First-principles data

Within r²SCAN+rVV10, rutile TiO2 with 2 In for Ti and 1 Mo for Ti in 16 formula units (lowest arrangement found, stress-free, space group P1) (remark: not checked against measurements; the rutile cell can't hold a distortion that may lower it) is found to have an avg. bond distance for Ti of 1.946 Å, a shortest Ti–ligand distance of 1.833 Å, an effective CN of Ti atoms of 5.7, a largest titanium shift from the ideal position of 0.19 Å, an avg. bond distance for In of 2.127 Å and a shortest In–ligand distance of 2.101 Å.

anatase TiO2 with 1 Mg for Ti and 1 W for Ti in 16 formula units (lowest arrangement found, stress-free, space group Pmm2) was studied in r²SCAN+rVV10 (remark: not checked against measurements), where its avg. bond distance for Ti equals 1.943 Å, its effective CN of Ti atoms equals 5.9, its avg. bond distance for Mg equals 2.028 Å, its effective CN of Mg atoms equals 5.9, its avg. bond distance for W equals 1.905 Å and its effective CN of W atoms equals 5.9.

an anatase cell of 16 TiO2 units in which antimony replaces 1 of the titanium atoms and nitrogen replaces 1 of the oxygen atoms (lowest arrangement found, stress-free, space group Pm) was studied in r²SCAN+rVV10 (remark: not checked against measurements), where its avg. bond distance for Ti equals 1.948 Å, its effective CN of Ti atoms equals 5.9, its avg. bond distance for Sb equals 1.983 Å and its effective CN of Sb atoms equals 6.

rutile TiO2 with 1 In for Ti and 1 interstitial H in 16 formula units (lowest arrangement found, stress-free, space group P1) was studied in r²SCAN+rVV10 (remark: not checked against measurements; the rutile cell can't hold a distortion that may lower it), where its avg. bond distance for Ti equals 1.951 Å, its shortest Ti–ligand distance equals 1.845 Å, its effective CN of Ti atoms equals 5.8, its largest titanium shift from the ideal position equals 0.21 Å, its avg. bond distance for In equals 2.118 Å and its shortest In–ligand distance equals 2.107 Å.